Simulation summary

| crystal | symmetry | case | method | remark | result |
|---|---|---|---|---|---|
| cubic Y2O3 | Ia-3, #206 | interstitial Co atom (Co_i) | G0W0 from r²SCAN + r²SCAN relaxation energies | a lower state may be missing; less sure for a partly filled d or f shell; a charge may not be stable; the carriers may be the host's own; the host's gap may be too narrow; not converged with the cell's size; not checked against measurements | (-/2-) thermodynamic transition level above the valence band edge 6.01 eV |
| rhombohedral TiBaO3 | - | interstitial Mo atom (Mo_i) | DFT-HSE06 | a lower state may be missing; less sure for a partly filled d or f shell; a charge may not be stable; the host's gap is unsure; the guest may have taken a host atom's site; this method missed its lab check | (5+/4+) thermodynamic transition level above the valence band edge 2.29 eV; (5+/4+) thermodynamic transition level below the conduction band edge 1.87 eV; (4+/3+) thermodynamic transition level above the valence band edge 2.61 eV; (4+/3+) thermodynamic transition level below the conduction band edge 1.55 eV; (3+/2+) thermodynamic transition level above the valence band edge 2.62 eV; (3+/2+) thermodynamic transition level below the conduction band edge 1.54 eV |
| CdMg3Te4 | P-43m, #215 | Y substitutional on Cd (YCd), chemically ordered alloy | DD-RSH-CAM | spin-orbit coupling matters here, and is left out; a lower state may be missing; a charge may not be stable; this method missed its lab check | (+/0) thermodynamic transition level above the valence band edge 3.13 eV; (+/0) thermodynamic transition level below the conduction band edge 0.23 eV; (0/-) thermodynamic transition level above the valence band edge 3.20 eV; (0/-) thermodynamic transition level below the conduction band edge 0.16 eV |
| extra Pt atom in OSG (SiCOH) in which one quarter of the bridges are CH2 | - | average of the lowest-energy sites of the cells | r²SCAN+rVV10 on r²SCAN geometries | not checked against measurements; the glass is a bond-switching model | (2+/+) thermodynamic transition level above the valence band edge 0.21 eV; (+/0) thermodynamic transition level above the valence band edge 0.78 eV; (0/-) thermodynamic transition level above the valence band edge 4.55 eV |
| 1T-HfS2 | - | Ca substitutional on Hf (CaHf) | DFT-HSE06 | may be too deep; not converged with the cell's size; a charge may not be stable | (0/-) thermodynamic transition level above the valence band edge 0.10 eV; (0/-) thermodynamic transition level below the conduction band edge 1.76 eV; (-/2-) thermodynamic transition level above the valence band edge 0.33 eV; (-/2-) thermodynamic transition level below the conduction band edge 1.54 eV |
| diamond-cubic Ge | - | C–As defect pair (CGe–AsGe), spin-polarized, total moment 0 μB at charge state +1 and 1 μB at charge state 0 | DFT-r2SCAN | the pair isn't bound at some charges; this method missed its lab check | (+/0) thermodynamic transition level above the valence band edge 0.14 eV; (+/0) thermodynamic transition level below the conduction band edge 0.31 eV |
| Al7GaN8 | Cm, #8 | Pb substitutional on Al (PbAl), atomically ordered alloy, substitution at the 2a Wyckoff site, 4 neighbouring N atoms, average site–N distance 1.90 Å | DFT-HSE06 | spin-orbit coupling matters here, and is left out; a charge may not be stable; the host's gap may be too narrow; this method missed its lab check | (+/0) thermodynamic transition level above the valence band edge 3.38 eV; (+/0) thermodynamic transition level below the conduction band edge 1.84 eV; (0/-) thermodynamic transition level above the valence band edge 3.56 eV; (0/-) thermodynamic transition level below the conduction band edge 1.67 eV |
| HfZrO4 | Pc | W on Hf's site next to interstitial H, net spin 1 μB at charge +2 and 2 μB at charge +1, in a metastable form at charge +2 | DFT-HSE06 | the pair isn't bound at some charges | (2+/+) thermodynamic transition level above the valence band edge 3.06 eV; (2+/+) thermodynamic transition level below the conduction band edge 2.56 eV |
| zircon-type HfSiO4 | - | B–Al defect pair (BSi–AlSi), charge-state-specific ground-state geometry | HSEsol | the pair may not be bound; not checked against measurements | (-/2-) thermodynamic transition level above the valence band edge 1.40 eV; ∂(ε(-1/-2) − E_VBM)/∂P 0 meV/GPa; pressure coefficient of E_C − ε(-1/-2) 22 meV/GPa |
| Ta atom dissolved interstitially in amorphous SiO2 | - | average of the lowest-energy sites of the cells | DD-PBE0 on r²SCAN geometries | not checked against measurements; a learned potential made the glass | (3+/2+) thermodynamic transition level above the valence band edge 3.65 eV; (2+/+) thermodynamic transition level above the valence band edge 4.90 eV; (+/0) thermodynamic transition level above the valence band edge 6.10 eV |
| α-quartz SiO2 | - | Al–Al defect pair (AlSi–AlSi), charge-state-specific ground-state geometry | DFT-r2SCAN | not checked against measurements | (0/-) thermodynamic transition level above the valence band edge 0.06 eV; ∂(ε(0/-1) − E_VBM)/∂P -26 meV/GPa; pressure coefficient of E_C − ε(0/-1) 120 meV/GPa |
| Ir atom dissolved interstitially in amorphous GeS2 | - | average of the lowest-energy sites of the cells | DFT-r2SCAN | not checked against measurements; a learned potential made the glass; the guest binds to a flaw of the glass in some cells; charge or spin leaves the guest in some cells; a charge between them is left out, as it didn't stay on the guest; inside a band | (3+/+) thermodynamic transition level above the valence band edge -0.48 eV |
| body-centered tetragonal NbO2 | I4_1/a, #88 | F substitutional on O (FO), Wyckoff position 16f, coordinated by 3 Nb at 2.08 Å on average | DFT-HSE06 | a lower state may be missing; may be too shallow; this method missed its lab check | (+/0) thermodynamic transition level above the valence band edge 1.16 eV; (+/0) thermodynamic transition level below the conduction band edge 0.34 eV |
| zinc-blende GaP | F-43m, #216 | Pb substitutional on Ga (PbGa) | DFT-HSE06 | spin-orbit coupling matters here, and is left out; this method missed its lab check | (+/0) thermodynamic transition level above the valence band edge 1.68 eV; (+/0) thermodynamic transition level below the conduction band edge 0.58 eV; (0/-) thermodynamic transition level above the valence band edge 1.96 eV; (0/-) thermodynamic transition level below the conduction band edge 0.30 eV |
| YAG (Al5Y3O12) | - | C substitutional on O (CO) | DFT-HSE06 | an unsure finite-size correction; the host's gap may be too narrow | (6+/4+) thermodynamic transition level above the valence band edge 1.60 eV; (6+/4+) thermodynamic transition level below the conduction band edge 4.69 eV |
| AlGa3P4 | P-43m, #215 | interstitial Ti atom (Ti_i), chemically ordered alloy | DFT-HSE06 | a lower state may be missing; less sure for a partly filled d or f shell; a charge may not be stable; this method missed its lab check | (3+/2+) thermodynamic transition level above the valence band edge 0.15 eV; (3+/2+) thermodynamic transition level below the conduction band edge 2.13 eV |
| rutile SnO2 | P4_2/mnm, #136 | Ca substitutional on Sn (CaSn), spin-polarized, total moment 3 μB at charge state +1 and 2 μB at charge state 0 | DFT-r2SCAN | the spin is unsure; one charge would lose its carrier to a band; this method missed its lab check | (+/0) thermodynamic transition level above the valence band edge -0.30 eV; (+/0) thermodynamic transition level below the conduction band edge 2.08 eV |
| beta-Si3N4 | P63/m | B on Si's site next to C on Si's site, net spin 1 μB at charge -2 and 0 μB at charge -3 | DD-r²SCAN | the pair isn't bound at some charges | (2-/3-) thermodynamic transition level above the valence band edge 5.35 eV; (2-/3-) thermodynamic transition level below the conduction band edge 1.60 eV |
| Zn4SeS3 | P-43m | interstitial P, an ordered alloy | r²SCAN with HSE06 band edges | a lower state may be missing; a charge may not be stable; the host's gap may be too narrow | (2+/+) thermodynamic transition level above the valence band edge 0.49 eV; (2+/+) thermodynamic transition level below the conduction band edge 2.54 eV |
| AlIn3As4 | P-43m, #215 | Bi substitutional on In (BiIn), chemically ordered alloy | r²SCAN+rVV10 with HSE06 band edges | spin-orbit coupling matters here, and is left out | (+/0) thermodynamic transition level above the valence band edge 0.68 eV; (+/0) thermodynamic transition level below the conduction band edge 0.36 eV |
| Ni_ad on free-standing ML GaTe | - | - | rev-vdW-DF2 | the same atoms are lower as another defect; such values missed their lab check | (+/0) thermodynamic transition level above the valence band edge -0.07 eV; (+/0) thermodynamic transition level below the conduction band edge 1.53 eV; ε(+1/0) vs. vacuum -5.57 eV; (0/-) thermodynamic transition level above the valence band edge 1.63 eV; (0/-) thermodynamic transition level below the conduction band edge -0.18 eV; ε(0/-1) vs. vacuum -3.87 eV |
| ZrSiO4 | I4_1/amd, #141 | Ga substitutional on Si (GaSi) | DFT-HSE06 | the host's gap may be too narrow; not checked against measurements | (0/-) thermodynamic transition level above the valence band edge 0.71 eV; (0/-) thermodynamic transition level below the conduction band edge 5.75 eV |
| Si2CN4 | Aea2, #41 | Rh substitutional on C (RhC) | DD-RSH-CAM | less sure for a partly filled d or f shell | (+/0) thermodynamic transition level above the valence band edge 2.63 eV; (+/0) thermodynamic transition level below the conduction band edge 4.83 eV; (0/-) thermodynamic transition level above the valence band edge 4.22 eV; (0/-) thermodynamic transition level below the conduction band edge 3.23 eV; (-/2-) thermodynamic transition level above the valence band edge 4.94 eV; (-/2-) thermodynamic transition level below the conduction band edge 2.51 eV |
| cubic La2O3 | Ia-3 | interstitial Ta | DFT-HSE06 | a lower state may be missing; spin-orbit coupling matters here, and is left out; less sure for a partly filled d or f shell; r2SCAN misplaces the host's 4f levels; an unsure finite-size correction; a charge may not be stable; the host's gap may be too narrow; this method missed its lab check | (5+/4+) thermodynamic transition level above the valence band edge 3.26 eV; (5+/4+) thermodynamic transition level below the conduction band edge 1.68 eV |
| alpha-quartz GeO2 | P3121 | Ce on Ge's site | r²SCAN with HSE06 band edges + a polaron self-interaction correction | less sure for a partly filled d or f shell; the host's gap may be too narrow; not checked against measurements | (+/0) thermodynamic transition level above the valence band edge 1.54 eV; (+/0) thermodynamic transition level below the conduction band edge 3.95 eV |
| β-Ga2O3 | C2/m, #12 | Fe–Cl defect pair (FeGa–ClO), charge-state-specific ground-state geometry | DFT-HSE06 | not checked against measurements | (+/0) thermodynamic transition level above the valence band edge 3.00 eV; ∂(ε(+1/0) − E_VBM)/∂P 15 meV/GPa; pressure coefficient of E_C − ε(+1/0) 31 meV/GPa |
| C | Fd-3m | S on C's site next to S on C's site, in its lowest form at each charge | DFT-HSE06 | - | (+/0) thermodynamic transition level above the valence band edge 3.22 eV; ∂(ε(+1/0) − E_VBM)/∂P 1 meV/GPa; pressure coefficient of E_C − ε(+1/0) 4 meV/GPa |
| hexagonal CdSe | - | Be substitutional on Cd (BeCd) | DD-RSH-CAM | spin-orbit coupling matters here, and is left out; a charge may not be stable | (2+/0) thermodynamic transition level above the valence band edge 0.06 eV; (2+/0) thermodynamic transition level below the conduction band edge 2.05 eV |
| cubic CeO2 | - | C substitutional on O (CO) | DD-RSH-CAM | r2SCAN misplaces the host's 4f levels | (+/2-) thermodynamic transition level above the valence band edge 3.55 eV; (+/2-) thermodynamic transition level below the conduction band edge 1.58 eV |
| CH3 on Te's site in free-standing monolayer 2H-MoTe2 | - | - | r²SCAN+rVV10+SOC | the same atoms are lower as another defect; such values missed their lab check | (-/2-) thermodynamic transition level above the valence band edge 1.66 eV; (-/2-) thermodynamic transition level below the conduction band edge -0.62 eV; ε(-1/-2) vs. vacuum -3.29 eV |
| an extra Ga atom in hydrogenated amorphous silicon carbonitride (SiCN:H) with 21% H | - | mean over cells' lowest sites | PBEsol on r²SCAN geometries | not checked against measurements; the glass is a bond-switching model; the guest binds to a flaw of the glass in some cells | (+/0) thermodynamic transition level above the valence band edge 2.22 eV |
| zinc-blende AlP | F-43m, #216 | interstitial Mn atom (Mn_i) | r²SCAN with HSE06 band edges | a lower state may be missing; less sure for a partly filled d or f shell | (2+/+) thermodynamic transition level above the valence band edge 1.40 eV; (2+/+) thermodynamic transition level below the conduction band edge 0.88 eV; (+/0) thermodynamic transition level above the valence band edge 1.94 eV; (+/0) thermodynamic transition level below the conduction band edge 0.35 eV |